DFT results

DD-PBE0 on HSE06 geometries predicts that a Ti-for-Zr substitution paired with a F interstitial in monoclinic zirconium(IV) oxide (P2₁/c) (charge -2, spin 1/2, about C1 symmetry, nucleus: Ti with 7 O at 1.97 to 2.44 Å, part of the defect and with the most spin) (remark: transition-metal guests' couplings missed their lab check; much of the isotropic part may be the PAW potential's error; the orbital term is left out, and may be large) has an isotropic part of the ⁴⁷Ti hyperfine tensor of 40.3 MHz.